We ran r2SCAN+rVV10 on Fr2GeAs2 (Ibam) and found that its field gradient Vzz (As) is -22.2 ×10²¹ V/m², its field gradient's asymmetry (As) is 0.75, its quadrupole coupling size (As) is 167 MHz and its highest NQR line (As) is 91.2 MHz.

We ran r2SCAN meta-GGA on TaZn2 (P63/mmc) and found that its field gradient Vzz (Ta) is -3.93 ×10²¹ V/m², its field gradient's asymmetry (Ta) is 0.00, its quadrupole coupling size (Ta) is 301 MHz and its highest NQR line (Ta) is 64.5 MHz.

We ran r2SCAN meta-GGA on ScRh2Sb (I4/mmm) and found that its field gradient Vzz (Sb) is 3.00 ×10²¹ V/m², its field gradient's asymmetry (Sb) is 0.00, its quadrupole coupling size (Sb) is 39.4 MHz and its highest NQR line (Sb) is 11.8 MHz.

When C34H30N2NiO12 (P-1) is calculated with r2SCAN+rVV10, the field gradient Vzz (N) is -6.70 ×10²¹ V/m², the field gradient's asymmetry (N) is 0.15, the quadrupole coupling size (N) is 3.31 MHz, the highest NQR line (N) is 2.61 MHz, the field gradient Vzz (Ni) is -4.56 ×10²¹ V/m² and the field gradient's asymmetry (Ni) is 0.13.

When Sc3ZrZn8 (P3m1) is calculated with r2SCAN meta-GGA, the field gradient Vzz (Zr) is 0.73 ×10²¹ V/m², the field gradient's asymmetry (Zr) is 0.00, the quadrupole coupling size (Zr) is 3.10 MHz and the highest NQR line (Zr) is 0.931 MHz.

When BaIn2Te2S2 (Cccm) is calculated with r2SCAN+rVV10, the field gradient Vzz (Ba) is 4.25 ×10²¹ V/m², the field gradient's asymmetry (Ba) is 0.64, the quadrupole coupling size (Ba) is 24.2 MHz, the highest NQR line (Ba) is 12.9 MHz, the field gradient Vzz (In) is -6.90 ×10²¹ V/m² and the field gradient's asymmetry (In) is 0.06.

We ran r2SCAN+rVV10 on La6GeP4 (Cmcm) and found that its field gradient Vzz (Ge) is -6.37 ×10²¹ V/m², its field gradient's asymmetry (Ge) is 0.57, its quadrupole coupling size (Ge) is 30.2 MHz and its highest NQR line (Ge) is 4.89 MHz.

We ran r2SCAN meta-GGA on Hf2PTe (P63/mmc) and found that its field gradient Vzz (Te) is 6.48 ×10²¹ V/m² and its field gradient's asymmetry (Te) is 0.00.

When Ti2VIr (P42/mmc) is calculated with r2SCAN meta-GGA, the field gradient Vzz (Ti) is 5.44 ×10²¹ V/m², the field gradient's asymmetry (Ti) is 0.17, the quadrupole coupling size (Ti) is 32.5 MHz, the highest NQR line (Ti) is 6.94 MHz, the field gradient Vzz (V) is 1.54 ×10²¹ V/m² and the field gradient's asymmetry (V) is 0.00.

We ran r2SCAN+rVV10 on C4H7BF2N2O2 (P21/c) and found that its field gradient Vzz (B) is 0.42 ×10²¹ V/m², its field gradient's asymmetry (B) is 0.36, its quadrupole coupling size (B) is 0.416 MHz and its highest NQR line (B) is 0.213 MHz.

We ran r2SCAN+rVV10 on C10H13NO5 (P-1) and found that its field gradient Vzz (N) is 2.54 ×10²¹ V/m², its field gradient's asymmetry (N) is 0.86, its quadrupole coupling size (N) is 1.26 MHz and its highest NQR line (N) is 1.21 MHz.

When TlCdCo2Cl8 (P-1) is calculated with r2SCAN+U+rVV10, the field gradient Vzz (Tl) is 2.26 ×10²¹ V/m², the field gradient's asymmetry (Tl) is 0.81, the field gradient Vzz (Cd) is 1.48 ×10²¹ V/m², the field gradient's asymmetry (Cd) is 0.82, the field gradient Vzz (Co) is -5.41 ×10²¹ V/m² and the field gradient's asymmetry (Co) is 0.26.

We ran r2SCAN+rVV10 on BaCuBr3 (P21/c) and found that its field gradient Vzz (Ba) is 5.54 ×10²¹ V/m², its field gradient's asymmetry (Ba) is 0.23, its quadrupole coupling size (Ba) is 31.6 MHz, its highest NQR line (Ba) is 15.9 MHz, its field gradient Vzz (Cu) is 4.10 ×10²¹ V/m² and its field gradient's asymmetry (Cu) is 0.61.

When CaMnTi(PO4)3 (Cc) is calculated with r2SCAN+U, the field gradient Vzz (Ca) is -5.17 ×10²¹ V/m², the field gradient's asymmetry (Ca) is 0.14, the quadrupole coupling size (Ca) is 5.10 MHz, the highest NQR line (Ca) is 1.09 MHz, the field gradient Vzz (Mn) is 6.57 ×10²¹ V/m² and the field gradient's asymmetry (Mn) is 0.97.

When InSn3Se6 (P21/m) is calculated with r2SCAN+rVV10, the field gradient Vzz (In) is -5.05 ×10²¹ V/m², the field gradient's asymmetry (In) is 0.53, the quadrupole coupling size (In) is 94.2 MHz and the highest NQR line (In) is 15.3 MHz.

When Ba2BiTaO6 (C2/m) is calculated with r2SCAN meta-GGA, the field gradient Vzz (Ba) is -5.28 ×10²¹ V/m², the field gradient's asymmetry (Ba) is 0.69, the quadrupole coupling size (Ba) is 30.1 MHz, the highest NQR line (Ba) is 16.2 MHz, the field gradient Vzz (Bi) is -0.73 ×10²¹ V/m² and the field gradient's asymmetry (Bi) is 0.98.